low-density non-crystalline InGaZnO<sub>4</sub> (mass density 5.53 g/cm³), In atom (bonded to 5 O; 3.36 Å from the defect) at interstitial H (charge -1; as a hydroxyl; nearest metals Zn at 2.4 Å, Zn at 2.6 Å, In at 2.8 Å, Zn at 3.2 Å and In at 3.3 Å) by DFT-r2SCAN (remark: such values missed their lab check, which had only other elements; a learned potential made the glass; metals trap two of the electrons, and in HSE06 such forms are almost never as stable as charge +1) → quadrupole coupling constant C_Q of ¹¹⁵In 361 MHz, electric-field-gradient (EFG) asymmetry η 0.39